We ran PET-OMAD-S+D3(BJ) (machine-learned potential) on GaBNAs (P-6m2) and found that its lowest optical phonon at the zone centre (negative if imaginary) is -31.86 cm⁻¹.